Calculated properties

surface Al(CH₃)₃ splitting into Al(CH₃)₂ and CH₃, all adsorbed, on Al/Co-terminated CoAl(110) precovered with 3.3 PF₃ per nm², supercell area of 0.91 nm² by optB88-vdW//rev-vdW-DF2 (remark: the same calculation in rev-vdW-DF2 missed its lab check on clean surfaces' barriers; no saddle, as the path falls straight to the products; DFT didn't follow the whole path) => barrier along the proposed path, relative to the gas-phase reactant -0.72 eV
gas-phase SnCl₄(PH₃) fragmenting into SnCl₃(PH₃) and atomic chlorine by CCSD(T)//ωB97X-D3(BJ) (remark: not checked against measurements) => BDE(0 K) 3.50 eV
pre-reactive complex for gas-phase ligand exchange between TiH₂I₂ and BH₃ to form TiH₃I and BH₂I, calculated as a singlet by PBE0-D3(BJ)//ωB97X-D3(BJ) (remark: not checked against measurements) => ΔH_298 with respect to the isolated reactants -250.3 kJ/mol
protonolysis reaction AlH(CH₃O)(CH₃)(g) + CH₃OH(g) → AlH(CH₃O)₂(g) + CH₄(g) by PW6B95-D3(BJ)//ωB97X-D3(BJ) => enthalpy change from reactants to products at 298 K -138.0 kJ/mol